Simulation summary

crystal; symmetry; case; theory; remark; volumetric strain [%]
In2Al5As4P3; R3m, no. 160; at 1 GPa; HSE; -; -1.278
Be2SnPbAs4; I-4, no. 82; at 3 GPa; HSE; -; -4.085
C12H12CrO6; R3, no. 146; at 1 GPa; r2SCAN+D3(BJ); doubtful: two programs disagree under rVV10; -6.052
PdRu6Sn4; P3m1, no. 156; at 6 GPa; GGA-PBEsol; -; -2.861
ZnAu2Ga; P63/mmc; at 2.5 GPa; r²SCAN; -; -2.026
Mn2Rh5Cu; I4/mmm, no. 139; at 12 GPa; GGA-PBEsol; not the ground state; -4.633
β-dichromium nitride; -; at 12 GPa; r²SCAN; -; -3.456
CaIn2Sb; P4/mmm; at 4.5 GPa; r²SCAN; -; -9.423
W2CrSe4Te2; P3m1, no. 156; at 8 GPa; r2SCAN+rVV10; -; -11.82
Ta2AlC MAX phase; -; at 15 GPa; r²SCAN; -; -6.110
TiNb3S4Se4; P3m1, no. 156; at 6 GPa; r2SCAN+D3(BJ); -; -9.806
Ge3Bi2Te6; R3m, no. 160; at 4 GPa; r2SCAN+rVV10; -; -8.851